[DFT-PBE] 51R-silicon carbide, ε_biax = +3% in the (0001) plane: calculated band gap = 1.82 eV; vs experiment: unstrained SiC (phase not stated): band gap = 3.25 eV